DFT results

compound; space group; method; density of states within about 0.2 eV of the Fermi energy [states/eV per atom]
NbCu5; Cmmm; r2SCAN meta-GGA; 0.369